DFT results

| Crystal | Case | Method | Remark | Result |
|---|---|---|---|---|
| In in place of one Ti atom 1.3 Å below the Si-terminated C49-TiSi2(021) surface | axes a < c < b, In relaxes off the site | BEEF-vdW on rescaled rev-vdW-DF2 geometries | the same calculation in rev-vdW-DF2 missed its lab check on pure metals; the real surface would probably be partly covered by its own adatoms | E_form(In_Ti) with respect to InH3(g) − 3/2 H2(g) and solid Ti 0.38 eV |
| substitutional H at the Mo site 1.2 Å below the Si-terminated (10-11) surface of hexagonal MoSi2 | H sitting off-center within the vacancy, E_f of the vacancy included | rev-vdW-DF2 | this method missed its lab check on pure metals; metastable, as the impurity lies lower away from the site | H-for-Mo substitution energy vs. ½ H2(g) and bulk Mo 2.26 eV; seg. energy (ref. like site at depth 4.6 Å, negative favors this site) -1.17 eV |
| substitutional Au on the Ti site in amorphous Ti47N33O20 | avg. over sites | RPBE on r²SCAN geometries | not checked against measurements; a learned potential made the glass | substitution energy with bulk Au and bulk Ti as reference states 4.29 eV |
| As in place of one Ru atom 4.4 Å below the Ru(10-11) surface | - | rev-vdW-DF2 | this method missed its lab check on pure metals | E_form(As_Ru) with respect to AsH3(g) − 3/2 H2(g) and solid Ru 0.00 eV |
| ε-TaN(10-11), N-terminated, with one N at 2.4 Å depth replaced by H | - | rev-vdW-DF2 | this method missed its lab check on pure metals; metastable, as the impurity lies lower away from the site | substitution energy (H taken from gaseous ½ H2, N returned to gaseous NH3 minus 3/2 H2) 2.51 eV; seg. energy (ref. like site at depth 4.8 Å, negative favors this site) -0.49 eV |
| Zr_Co defect 4.1 Å beneath the Al/Co-terminated (110) surface of CoAl | - | rev-vdW-DF2 | this method missed its lab check on pure metals | formation energy of substitutional Zr on the Co site, referenced to solid Zr and ferromagnetic solid Co 2.77 eV |
| P on Ru's site in amorphous Ru50Ti50 | mean over sites | r2SCAN | not checked against measurements; a learned potential made the glass | substitution energy with bulk P and bulk Ru as reference states -1.38 eV |
| H in place of one Nb atom 4.6 Å below the Nb(110) surface | H sits at the side of the vacancy, whose formation is included | rev-vdW-DF2 | this method missed its lab check on pure metals | H-for-Nb substitution energy vs. ½ H2(g) and bulk Nb 2.05 eV |
| one substitutional Cu at a first-layer N site on TiN(100) | Cu does not stay on-site when relaxed | RPBE on rescaled rev-vdW-DF2 geometries | the same calculation in rev-vdW-DF2 missed its lab check on pure metals | substitution energy of Cu for N, Cu from solid Cu, N returned to gaseous NH3 minus 3/2 H2 2.05 eV |
| Ti(0001) with one top-layer Ti atom replaced by Ge | - | RPBE on rescaled rev-vdW-DF2 geometries | the same calculation in rev-vdW-DF2 missed its lab check on pure metals; magnetic, but relaxed without spin | Ge-for-Ti substitution energy vs. solid germanium and titanium -2.11 eV; seg. energy (ref. like site at depth 4.5 Å, negative favors this site) -0.72 eV |
| substitutional P on the Ir site in amorphous Ir45Ta55 | avg. over sites | RPBE on r²SCAN geometries | not checked against measurements; a learned potential made the glass; only 2 sites gave a value | substitution energy with bulk P and bulk Ir as reference states 0.38 eV |
| substitutional Mg on the Nb site in amorphous NbN | avg. over sites | PBEsol on r²SCAN geometries | not checked against measurements; a learned potential made the glass | substitution energy with bulk Mg and bulk Nb as reference states 0.74 eV |
| Si-terminated NbSi2(10-12) with one Nb atom 1.2 Å below the surface replaced by Rh | - | RPBE on rescaled rev-vdW-DF2 geometries | the same calculation in rev-vdW-DF2 missed its lab check on pure metals | Rh-for-Nb substitution energy vs. solid rhodium and niobium -0.09 eV; seg. energy (ref. like site at depth 4.1 Å, negative favors this site) -0.90 eV |
| S in place of one Sc atom 2.6 Å below the Sc-terminated ScSi(010) surface | axes c < a < b, S relaxes off the site | r²SCAN+rVV10 on rescaled rev-vdW-DF2 geometries | the same calculation in rev-vdW-DF2 missed its lab check on pure metals; run without spin, though it may be magnetic | substitution energy of S for Sc (S referenced to gas-phase H2S minus H2, Sc to solid Sc) 2.40 eV; seg. energy (ref. like site at depth 4.8 Å, negative favors this site) -0.06 eV |
| Zn_Ti defect 0.2 Å beneath the Si/Ti-terminated (0001) surface of Ti5Si3 | - | rev-vdW-DF2 | this method missed its lab check on pure metals | Zn-for-Ti substitution energy vs. solid zinc and titanium 0.42 eV; seg. energy (ref. like site at depth 5.1 Å, negative favors this site) -1.32 eV |
| substitutional Be on the Ta site in amorphous Ru50Ta50 | avg. over sites | RPBE on r²SCAN geometries | not checked against measurements; a learned potential made the glass; only 2 sites gave a value | substitution energy with bulk Be and bulk Ta as reference states 0.62 eV |
| single hydrogen atom substituted into the molybdenum lattice 4.4 Å beneath the (110) face | H sitting off-center within the vacancy, E_f of the vacancy included | rev-vdW-DF2 | this method missed its lab check on pure metals | H-for-Mo substitution energy vs. ½ H2(g) and bulk Mo 2.51 eV |
| Hf on Ta's site in amorphous Ta4N | mean over sites | r2SCAN | not checked against measurements; a learned potential made the glass | substitution energy with bulk Hf and bulk Ta as reference states -0.04 eV |
| substitutional Pd on one Si site 4.6 Å below the Si-terminated NiSi2(111) surface | - | rev-vdW-DF2 | this method missed its lab check on pure metals | Pd-for-Si substitution energy vs. solid palladium and silicon -0.59 eV |
| substitutional V on the Ru site in amorphous Ru46W28N26 | avg. over sites | r2SCAN | not checked against measurements; a learned potential made the glass; only 2 sites gave a value | substitution energy with bulk V and bulk Ru as reference states -1.40 eV |
| single H-for-Al substitution in the terminating Al plane of RuAl(100) | H sitting off-center within the vacancy, E_f of the vacancy included | BEEF-vdW on rescaled rev-vdW-DF2 geometries | the same calculation in rev-vdW-DF2 missed its lab check on pure metals | H-for-Al substitution energy vs. ½ H2(g) and bulk Al 1.86 eV; seg. energy (ref. like site at depth 5.8 Å, negative favors this site) -2.25 eV |
| substitutional H at the W site 1.2 Å below the Si-terminated (112) surface of tetragonal WSi2 | H sitting off-center within the vacancy, E_f of the vacancy included | rev-vdW-DF2 | this method missed its lab check on pure metals; metastable, as the impurity lies lower away from the site | H-for-W substitution energy vs. ½ H2(g) and bulk W 2.57 eV; seg. energy (ref. like site at depth 5.1 Å, negative favors this site) -0.71 eV |
| Nb in place of one Co atom in the top plane of the ferromagnetic Co(0001) surface | - | rev-vdW-DF2 | this method missed its lab check on pure metals | formation energy of substitutional Nb on the Co site, referenced to solid Nb and ferromagnetic solid Co 0.01 eV; seg. energy (ref. like site at depth 4.0 Å, negative favors this site) -0.18 eV |
| single Ir-for-Si substitution in the terminating Si plane of Mo3Si(110) | - | RPBE on rescaled rev-vdW-DF2 geometries | the same calculation in rev-vdW-DF2 missed its lab check on pure metals | Ir-for-Si substitution energy vs. solid iridium and silicon 1.71 eV; seg. energy (ref. like site at depth 3.2 Å, negative favors this site) 0.73 eV |
| Mg in place of one Ni atom 5.0 Å below the Ni/Si-terminated NiSi(010) surface | axes b < a < c | rev-vdW-DF2 | this method missed its lab check on pure metals | formation energy of substitutional Mg on the Ni site, referenced to solid Mg and ferromagnetic solid Ni 2.48 eV |
| H-doped stepped Rh(211) (one dopant atom on the Rh site 4.5 Å below the surface) | H sitting off-center within the vacancy, E_f of the vacancy included | r²SCAN+rVV10 on rescaled rev-vdW-DF2 geometries | the same calculation in rev-vdW-DF2 missed its lab check on pure metals; the slab may have a lower magnetic state | H-for-Rh substitution energy vs. ½ H2(g) and bulk Rh 1.78 eV |
| H_Ti defect 0.4 Å beneath the Si/Ti-terminated (210) surface of TiSi | axes b < c < a, H sits at the side of the vacancy, whose formation is included | rev-vdW-DF2 | this method missed its lab check on pure metals | H-for-Ti substitution energy vs. ½ H2(g) and bulk Ti 1.96 eV; seg. energy (ref. like site at depth 5.1 Å, negative favors this site) -1.23 eV |
| Nb on W's site in amorphous W64B20N16 | mean over sites | PBEsol on r²SCAN geometries | not checked against measurements; a learned potential made the glass | substitution energy with bulk Nb and bulk W as reference states -0.47 eV |
| Ga on Ta's site in amorphous Ta50N32O18 | mean over sites | RPBE on r²SCAN geometries | not checked against measurements; a learned potential made the glass | substitution energy with bulk Ga and bulk Ta as reference states 1.13 eV |
| substitutional Mg on the W site in amorphous W4N | avg. over sites | RPBE on r²SCAN geometries | not checked against measurements; a learned potential made the glass | substitution energy with bulk Mg and bulk W as reference states 0.77 eV |
| substitutional Sn at a lattice site 3.4 Å below the ferromagnetic Ni(100) surface | - | RPBE on rescaled rev-vdW-DF2 geometries | the same calculation in rev-vdW-DF2 missed its lab check on pure metals | E_subst(Sn_Ni) relative to α-Sn(s) and ferromagnetic Ni(s) -0.04 eV; seg. energy (ref. like site at depth 5.2 Å, negative favors this site) 0.01 eV |
| substitutional Hf on the Ru site in amorphous Ru46W28N26 | avg. over sites | PBEsol on r²SCAN geometries | not checked against measurements; a learned potential made the glass; the glass settled further at some sites; only 2 sites gave a value | substitution energy with bulk Hf and bulk Ru as reference states -1.66 eV |